Calculated properties

wurtzite gallium(III) nitride, Ge substituting for N, charge +1, spin 1, about C3v symmetry, nucleus: Ga with 4 N at 1.96 Å, 3.31 Å from the atom with the most spin by r2SCAN on HSE06 geometries (remark: the isotropic part lacks core polarization; in a test radical the isotropic part was over 25% off the all-electron value) -> isotropic hf interaction constant a of ⁶⁹Ga -9.77 MHz, axial hyperfine coupling constant b of ⁶⁹Ga (with A∥ = a + 2b) -0.18 MHz